PBEsol run on VTl₂CS (space group P-6m2), (11-20) face, film thickness 3.5 Å finished: calculated electronic band gap = 0.33 eV
PBE+D3(BJ) run on SnLi₂N₂ (space group P-3m1) finished: calculated electronic band gap = 2.10 eV
PBE run on TiWO₄ (space group Cmmm), (010) face, film thickness 13.9 Å finished: calculated electronic band gap = 0.00 eV
HSE06@PBE run on ZrSi3O8 (space group Cmmm), (010) surface, 9.5 Å film finished: calculated electronic band gap = 4.49 eV